First-principles data

At the PBEsol level, a single Mo adatom on Cu(111) with Cr in a quarter of its top layer (remark: functionals disagree on its spin; the added element's arrangement is assumed) shows a closest Cu separation at the diffusion saddle point (lowest-barrier hop) of 2.38 Å, an elevation above the unadsorbed surface's outermost atom at the activated state of the easiest hop of 1.68 Å, a Bader charge at the transition state for the most favourable hop of 0.26 e and an adatom spin moment magnitude (Hirshfeld) at the lowest-barrier hopping saddle point of 3.07 Bohr magnetons.